compound & system & functional & remark & result \\
\hline
amorphous InGaZnO4 & Zn atom (bonded to 4 O; 3.91 Å from the defect) at an O vacancy holding two H (charge 0; as two H on metals; the missing O was bonded to 1 Ga and 3 Zn; nearest metals Zn at 1.7 Å, Zn at 1.9 Å, Zn at 2.5 Å, Ga at 3.1 Å and In at 3.4 Å) & r²SCAN & such values missed their lab check; a learned potential made the glass & quadrupole coupling C_Q of ⁶⁷Zn -12.5 MHz; field-gradient asymmetry η 0.85 \\
a-SiO2 surface at a coverage of 4.1 OH/nm² & band of the rock of CH3 bonded to N (mixed with the N-C stretch of CH2 bonded to C and N; rock of CH3 bonded to C; the higher in wavenumber of 2 such; 2 modes per cell) at the reacting site after the step O-H* + Hf(NEtMe)4 → O-Hf(NEtMe)3* + HNEtMe, supercell cross-section 1.5 nm² & r2SCAN+rVV10 & not checked against measurements; one small patch, and a learned potential made the glass; the product may have lower forms & infrared intensity (per cell, field normal to the surface) 3.0 km/mol \\